First-principles data

Q: What does r2SCAN give for BaTiO3 (space group C2/c)?
A: The Ti–O nearest-neighbor distance is 1.80 Å and the Ba–O nearest-neighbor distance is 2.58 Å.

Task: estimate the r2SCAN shifted to the HSE06 gap result for KLiBe2As2 (space group P-3m1).
Answer: long-wavelength index of refraction 2.70, high-frequency relative permittivity 7.28, real refractive index (589 nm) 3.16, Δn(λ → ∞) 0.217, refractive-index anisotropy at 589 nm 0.358 and direct absorption onset at α = 1 μm⁻¹ 2.37 eV

Task: estimate the r2SCAN+rVV10 result for triclinic BaAu2SnSeS3 (space group P1, #1).
Answer: elastic modulus c45 -3.2 GPa, elastic modulus c46 -0.8 GPa and elastic modulus c56 -0.1 GPa

Q: What does r2SCAN give for orthorhombic V2CuZn (space group Pmma, #51)?
A: The optical reflectivity R at 450 nm is 53 %, the optical reflectivity R at 550 nm is 53 %, the optical reflectivity R at 633 nm is 54 % and the optical reflectivity R at 650 nm is 56 %.

Q: What does r2SCAN give for orthorhombic ordered Mg0.5Zn0.5O (space group Pmc21, #26)?
A: The conduction-band effective mass is 0.31 m0.

Q: What does r2SCAN+rVV10 give for CsYCdS3 (space group Cmcm)?
A: The volume is 28.2 Å^3/atom.

Q: What does r2SCAN give for tetragonal FeAl3Si2 (space group I4cm, #108)?
A: The EFG tensor eigenvalue Vzz for Fe is -0.26 ×10²¹ V/m², the quadrupole asymmetry parameter for iron is 0.00, the EFG tensor eigenvalue Vzz for Si is 1.32 ×10²¹ V/m² and the quadrupole asymmetry parameter for silicon is 0.64.

Task: estimate the r2SCAN+SOC result for cubic CdRh2S4 (space group Fd-3m, #227).
Answer: VB spin splitting 0.00 meV, VB spin-splitting coefficient α 0.00 eV Å, conduction-band spin splitting 0.00 meV and spin-splitting coefficient α for conduction electrons 0.00 eV Å